AgCuAl₂Te₄ (102) in I4̄, outermost layer AgCuAl₂Te₃, subsurface Te, from the bulk band edges; r²SCAN+rVV10; valence band maximum below the vacuum level: 5.17 eV